Within ωB97M-V/C-PCM//B3LYP-D4, the aqueous cleavage of the Ge-H bond of Ge(GeH3)3-H (a cluster model of germanium) by HF with H3O⁺ (3 further explicit waters, etchant at 1 mol/L, its parts already together, direct path with no adduct) (remark: this method missed its lab check) is found to have a free energy of the pre-reaction complex with respect to the isolated reactants at 25 °C of 57.6 kJ/mol, a G(TS) − ΣG(isolated reactants) at 25 °C for Ge–F formation and Ge–H scission with transfer of 3 H of 143.6 kJ/mol and a G(product complex) − G(separated reactants) at 25 °C of 27.6 kJ/mol. Within DFT-r2SCAN, chromium at the coincidence interface joining Ru(0001) to β-Si<sub>3</sub>N<sub>4</sub>(0001) (one solute atom per 1.58 nm², matched at 25:3 surface cells, rotated by 30°, Si3N4 strained by 2.6% and 2.6%) (remark: not checked against measurements; an idealized interface, with no sites tried inside the Si3N4; the fracture surfaces are metastable; includes a transfer of charge that parted faces wouldn't have) is found to have a free-surface segregation energy of a solute from a substitutional site in bulk Ru to the Si<sub>3</sub>N<sub>4</sub> fracture surface (negative if bound) of -0.40 eV. Within DFT-HSE06, Co on the Zr site (Co<sub>Zr</sub>) in HZO [P-1] (an ordered alloy) (remark: this method missed its lab check) is found to have a most positive thermodynamically stable charge state of 1 e and a q<sub>min</sub> (lowest stable charge state) of -2 e. Within HSE06 on r2SCAN geometries, ZnTe (F-43m) with Br on 6.25% of the Te sites (1.1×10²¹ cm⁻³) (periodic array of neutral dopants, at the undoped r2SCAN+rVV10 lattice, no spin-orbit coupling) (remark: not checked against measurements) is found to have a doping-induced energy shift of the bottom level of the split CB edge manifold of -0.330 eV, a spectral weight of the lowest sublevel of the split CBM of 87 %, an E(2nd-lowest split CBM level, doped) − E<sub>CBM</sub>(undoped) of 0.570 eV and a spectral weight (split conduction band edge, 2nd-lowest level) of 8 %. The band of the O-H stretch of OH bonded to Ga (2 modes per cell) at the reacting site before the step O-H* + O-AlCl2* → (O)2AlCl* + HCl (earlier: AlCl3 monomer binds at O-H and loses Cl as HCl) on amorphous InGaZnO4 with 6.9 OH per nm² (1.2 nm² cell) was studied in rev-vdW-DF2 (remark: one small patch, and a learned potential made the glass; other bonds also changed, which the equation doesn't show), where its average length of the stretching bonds equals 0.973 Å. Within DFT-HSE06, P on Si's site with added H near the interface of SiO2 on Si(001) (7.8 Å into the Si from interface 1) (remark: one site in one model; shallow levels aren't counted; the passivant doesn't stay bonded at the defect) is found to have a preferred charge state for a Fermi level at the Si valence-band edge of 2 e and a defect charge state with the Fermi level at the Si conduction band edge of 0.00 e. Within DFT-HSE06, interstitial Co in 3R-MoS2 [R3m] (with the pure elements as reservoirs) (remark: a lower state may be missing; a hybrid suits this metal reservoir poorly; not checked against measurements) is found to have a defect formation energy of the +2 charge state for E<sub>F</sub> at the valence band edge of -0.18 eV. Within HSE06//r2SCAN+rVV10, the reaction OH(surface) + 1/2 F2(g) → F(surface) + 1/2 O2(g) + 1/2 H2(g) on α-quartz SiO2(10-10) with 7.6 vicinal silanols per nm², after replacing 5.3 OH per nm² by F (1.31 nm² cell) (remark: not checked against measurements) is found to have an integral reaction energy at this coverage, averaged from zero coverage of -0.51 eV. Within DFT-HSE06, In on the Ge site (In<sub>Ge</sub>) in Ge<sub>4</sub>S<sub>3</sub>Se [P-1] (an ordered alloy, on the 2i site with 3 S neighbours at a mean 2.44 Å) (remark: a charge may not be stable; not checked against measurements) is found to have a photoluminescence linewidth at 300 K for recombination of a conduction-band electron with the defect in charge state 0 of 0.30 eV. Within r2SCAN ΔSCF on r2SCAN+rVV10 geometries, a Cl atom (bonded to Mo; Cl-Mo 2.25 Å; one of 2 alike) of intact adsorbed MoOCl4 on Si(100)-(2×1), with one H on each dimer atom (coverage 0.85 per nm²) (remark: its lab check passed, but had no case like this; partly dissociated, with a bond stretched by over 18%; at best metastable, as a reacted form is lower; a bond of the surface opens; less sure, as electrons probably drifted into a level that the hole pulls down) is found to have a Cl 2p3/2 BE (vs. E<sub>vac</sub> of the adsorbate-free surface, one-point calibration to experiment) of 203.48 eV. Within DFT-r2SCAN, a C interstitial defect adjacent to a Hf vacancy (C<sub>i</sub>–V<sub>Hf</sub>) in Al<sub>3</sub>Hf [I4/mmm] (D022 structure) (remark: probably only metastable against splitting into two defects) is found to have an Ω<sub>rel</sub> (supercell size: 256 sites) of -1.3 Å³, a separation between the defect atom and its nearest Al neighbour of 1.95 Å, a d(C–vac) of 1.85 Å and a Bader net charge of the carbon atom forming the defect of -2.99 e. Within optB88-vdW//rev-vdW-DF2, SiH<sub>3</sub>SiH<sub>2</sub> at Ni-terminated Ni<sub>2</sub>Si(100) (δ phase, b < a < c axis convention) precovered by 5.7 CO per nm² (1.05 nm² cell) (remark: the same calculation in rev-vdW-DF2 missed its lab check on clean surfaces; the layer rearranges into a higher form than its reference, and a lower one may exist; a bond is so stretched that an adsorbate may be little more than its pieces) is found to have a ΔΔE_ads vs. clean surface (positive = weaker binding) of 1.06 eV. Within ωB97X-D3(BJ), gaseous PtCl2(tmeda)⁺ (doublet, cation of: dichloro(tetramethylethylenediamine)platinum) is found to have a zero point energy (ZPE) of 6.352 eV. An O atom (bonded to 1 Ga and 2 Zn; 3.36 Å from the defect) at an O vacancy holding one H (charge -1; as H on metal; the missing O was bonded to 1 Ga and 3 Zn; nearest metals Zn at 1.9 Å, Zn at 2.0 Å, Ga at 2.1 Å, Zn at 2.7 Å and Ga at 2.8 Å) in amorphous InGaZnO_x (In/Ga/Zn molar ratio 1/3/6) was studied in DFT-r2SCAN (remark: such values missed their lab check; a learned potential made the glass; metals trap two of the electrons, and in HSE06 such forms are almost never as stable as charge +1), where its electric quadrupole coupling constant C_Q of the O-17 nucleus equals 4.84 MHz and its asymmetry η<sub>Q</sub> of the quadrupole coupling tensor equals 0.10. Within DFT-r2SCAN, Se on Zn's site in zinc-blende ZnSe [F-43m] (net spin 0 μB at charge 0 and 1 μB at charge -1) is found to have a generalized coordinate change ΔQ, charge states 0/-1 of 8.22 amu^½ Å and a peak atomic displacement for the 0/-1 charge-state pair of 0.70 Å. Co(PF<sub>3</sub>)<sub>2</sub>* → Co(PF<sub>3</sub>)* + PF<sub>3</sub>* on Co/Si-terminated CoSi<sub>2</sub>(110) was studied in r2SCAN+rVV10//rev-vdW-DF2 (remark: this method puts whole depositions too far uphill), where its reaction energy with each species adsorbed separately equals -1.81 eV. Within DFT-HSE06, As on the N site adjacent to Be on the Ga site (As<sub>N</sub>–Be<sub>Ga</sub>) in wurtzite gallium nitride [P6<sub>3</sub>mc] (charge 0, spin 1/2, about Cs symmetry) is found to have a spin population summed over all As atoms of 0.46 electrons, a spin population summed over all Be atoms of 0.08 electrons, a spin population summed over all Ga atoms of 0.07 electrons and a spin population summed over all N atoms of 0.39 electrons. Ga_Al near the Al<sub>2</sub>O<sub>3</sub>/cation-terminated In<sub>0.5</sub>Ga<sub>0.5</sub>As(001) interface (1.6 Å into the amorphous Al2O3 from interface 2, the lower cation-terminated (001) face of In0.5Ga0.5As against Al2O3, at a site bonded to 4 O) was studied in DFT-HSE06 (remark: one site in one model), where its M<sub>tot</sub> (spin) for charge state 0 equals 0.00 μB, its length of the shortest bond formed by the Ga atom, with O, charge state 0 equals 1.836 Å and its intrinsic atomic orbital (IAO) partial charge of Ga in charge state 0 equals 1.14 e. Within r2SCAN+rVV10, a shorted metal/Al<sub>0.67</sub>Sc<sub>0.33</sub>N/metal structure ((0001)-oriented wurtzite film, Co(0001) electrodes) (8 cation planes thick, ordered alloy with zigzag chains of the rarer cation, hcp Co strained to fit the film, abrupt single-domain model, at the interface that the polarization points toward) (remark: not checked against measurements; an electrode reconstructed) is found to have a 2D density of Al(film)···Co(electrode) close contacts of 12.1 per nm², a length of the shortest contact between aluminum in the film and cobalt in the electrode of 2.57 Å, a mean contact distance d(Al_film–Co_electrode) of 2.70 Å, a 2D density of Sc(film)···Co(electrode) close contacts of 14.5 per nm², a length of the shortest contact between scandium in the film and cobalt in the electrode of 2.60 Å and a mean contact distance d(Sc_film–Co_electrode) of 3.09 Å. Within BEEF-vdW on rev-vdW-DF2 geometries, an ordered monolayer of the thiol C10H5F17S (R-SH → RS* + H*, R = 1H,1H,2H,2H-perfluorodecyl, H* on a surface anion) on bare MgO(100) (3.25 molecules per nm², 2 per cell) (remark: this kind of calculation missed its lab check; such changes were mostly too negative; protons moved, so the layer isn't quite the equation's product) is found to have a WF shift vs. uncoated substrate (flat-band vacuum-level step) of 1.80 eV. Within r2SCAN with HSE06 band edges, a N interstitial defect (N<sub>i</sub>) in rhombohedral barium titanate (in the growth that favours it most, with chemical potentials relative to the elements of -1.03 eV for N) (remark: a lower state may be missing; not checked against measurements) is found to have a defect formation energy of the +4 charge state for E<sub>F</sub> at the valence band edge of 0.25 eV, a defect formation energy of the +3 charge state for E<sub>F</sub> at the valence band edge of 0.51 eV, a defect formation energy of the +2 charge state for E<sub>F</sub> at the valence band edge of 1.96 eV, a defect formation energy of the +1 charge state for E<sub>F</sub> at the valence band edge of 3.82 eV, a defect formation energy of the 0 charge state for E<sub>F</sub> at the valence band edge of 5.64 eV and a defect formation energy of the -1 charge state for E<sub>F</sub> at the valence band edge of 8.27 eV. Within rev-vdW-DF2, Al(MeCp) adsorbed on Al-terminated D023-ZrAl3(110) is found to have a d<sub>min</sub>(Al–Zr), adsorbate Al to surface Zr of 2.72 Å, a nearest-neighbour distance from adsorbate Al to surface Al of 3.00 Å, a maximum Al–C bond distance in the adsorbate of 2.31 Å and a max. C-C bond length (adsorbate) of 1.50 Å. an O vacancy near the interface of HfSiO4 on Si(001) (0.4 Å into the amorphous HfSiO4 from interface 1, the upper (001) face of Si against HfSiO4, total charge +2, reaction: H in the O vacancy + H on a nearby anion → the vacancy + H2) was studied in HISS (remark: one path at one site in one model; not checked against measurements), where its reverse energy barrier equals 0.70 eV. the first intermediate in the aqueous cleavage of the Si-N bond of SiF3-NHSi(NH2)3 (a cluster model of silicon nitride) by HF2⁻ (3 further explicit waters, etchant at 1 mol/L, associative path; at this point: adduct) was studied in B3LYP-D4/C-PCM, where its distance between the central Si and the leaving N equals 1.722 Å. Within r2SCAN+rVV10, the ligand transfer F* + AlCl2(CH3) → Cl* + AlFCl(CH3), which hands Cl to a top Al atom (originally bonded to 3 O and 3 F) on fluorinated α-Al2O3(0001), with 15.3 F per nm² (1.37 nm² cell) (remark: not checked against measurements; a surface atom is also pulled from its site) is found to have a reaction energy with products still adsorbed, relative to the separated reactants of 0.79 eV. O on the P site adjacent to antisite P on the In sublattice (O<sub>P</sub>–P<sub>In</sub>) in zinc-blende indium phosphide (charge +3) was studied in DFT-r2SCAN (remark: such values missed their lab check, which had only other elements; one k-point can split like atoms by about 0.3 eV), where its defect-induced change in the 2p binding energy of one phosphorus atom 1.4 Å from the center of the defect (initial-state model, relative to the perfect crystal) equals 3.64 eV, its initial-state chemical shift of the P 2p binding energy with respect to the defect-free host, averaged over 3 atoms located 3.0 Å from the center of the defect equals 1.30 eV, its initial-state chemical shift of the In 3d binding energy with respect to the defect-free host, averaged over 3 atoms located 3.5 Å from the center of the defect equals 1.29 eV, its initial-state chemical shift of the In 3d binding energy with respect to the defect-free host, averaged over 6 atoms located 4.3 Å from the center of the defect equals 0.81 eV and its initial-state chemical shift of the In 3d binding energy with respect to the defect-free host, averaged over 2 atoms located 5.3 Å from the center of the defect equals 0.64 eV. Within optB88-vdW//rev-vdW-DF2, CH3C(CH)CHC(CH2)CH3 adsorbed on Ru(10-15) precovered with 13.3 O per nm² (1.35 nm² cell) (remark: the same calculation in rev-vdW-DF2 missed its lab check on clean surfaces; the layer rearranges into a higher form than its reference, and a lower one may exist; the search may have missed a lower arrangement of the layer) is found to have a ΔE<sub>f</sub> [CH<sub>4</sub>(g)/H<sub>2</sub>(g) reference] of 6.66 eV and a ΔΔE_ads vs. clean surface (positive = weaker binding) of 2.32 eV. Within binary-encounter-Bethe (BEB) theory on G0W0 levels//ωB97X-D3(BJ), gaseous acnac (name: the neutral radical of the 4-methylamino-3-penten-2-onato ligand) (remark: not checked against measurements) is found to have a total ionisation cross section σ<sub>ion</sub> for 10 eV electrons of 0.104 Å², a total ionisation cross section σ<sub>ion</sub> for 12 eV electrons of 0.702 Å², a total ionisation cross section σ<sub>ion</sub> for 15 eV electrons of 2.13 Å², a total ionisation cross section σ<sub>ion</sub> for 20 eV electrons of 6.13 Å², a total ionisation cross section σ<sub>ion</sub> for 30 eV electrons of 12.3 Å² and a total ionisation cross section σ<sub>ion</sub> for 50 eV electrons of 17.6 Å². Within PBEsol ΔSCF on r2SCAN+rVV10 geometries, a surface Ti atom (bonded to 8 Si, and to Cl and Mo of the adsorbate; level with the adsorbate-free surface's top heavy atom; one of 2 alike) beside intact adsorbed MoCl5 on pristine (001) facet of C54-type TiSi<sub>2</sub> (coverage 0.64 per nm²) (remark: its lab check passed, but had no case like this; the thin slab distorts; the surface is metastable, as it has a lower form; at best metastable, as a reacted form is lower) is found to have a Ti 2p3/2 core-level shift with respect to the substrate line of 0.63 eV. Within RPBE on r2SCAN geometries, K-for-W substitution in amorphous WSi<sub>2</sub> (mean over sites) (remark: not checked against measurements; a learned potential made the glass; only 2 sites gave a value; sites were chosen for an easy hop of the host's atom) is found to have a vacancy exchange barrier with a neighboring W vacancy of 1.29 eV. Within DFT-HSE06, a Ga vacancy (V<sub>Ga</sub>) in zinc-blende gallium antimonide (net spin 2 μB at charge -1 and 1 μB at charge -2) (remark: the spin is unsure) is found to have a generalized coordinate change ΔQ, charge states -1/-2 of 2.46 amu^½ Å and a peak atomic displacement for the -1/-2 charge-state pair of 0.08 Å. Within DFT-HSE06, Be on the Al site adjacent to Sc on the Al site (Be<sub>Al</sub>–Sc<sub>Al</sub>) in wurtzite aluminum nitride (charge 0, spin 1/2, about C1 symmetry, nucleus: Be with 3 N at 1.68 to 1.74 Å, part of the defect, 2.6 Å from the atom with the most spin) is found to have a local p-channel spin population (PAW-sphere projection) of -0.002 electrons.